First-principles data

r2SCAN gives orthorhombic AcTaO$_4$ (No. 36) an energy given off on taking up solid Si of 0.79 eV per Si atom and a mass that the first step takes up as Si of 8.0 %.